compound, symmetry, system, theory, remark, result
smithsonite (zinc(II) carbonate), R-3c, +3% isotropic strain within the (10-10) plane, mBJ, -, directionally averaged hole effective mass (harmonic mean) 1.868 m_0
WMoSe6, Pmma, at 0.5 GPa, MACE-MPA-0+D3(BJ) (machine-learned potential), -, atomic volume 32.0 Å3/atom
Ag2 Br6 Se1, Fm-3m, -, PET-MAD-S 1.6 (machine-learned potential), -, lowest optical phonon frequency at Γ (imaginary shown as negative) -85.20 cm^-1
Ti3VB4, Pm, -, LAK, doubtful: it includes the strain energy of another functional's geometry, formation energy from the elements -0.86 eV atom⁻¹